Calculated properties

W(110) clean surface, reaction Me* → CH2* + H* (ligand's decomposition on a metal; following CH4 → Me* + H), 1.13 nm² cell by RPBE//r²SCAN+rVV10 (remark: not checked against measurements) -> energy change of the reaction -0.25 eV, reaction energy for forming the product at the most favourable site found -0.37 eV
grain boundary diffusion of B along the Σ5 (210)[001] symmetric tilt grain boundary in fcc Rh by DFT-PBEsol (remark: the same calculation in r2SCAN missed its lab check) -> interstitial B migration energy along [001] 1.46 eV, interstitial B migration energy along [12̄0] 1.96 eV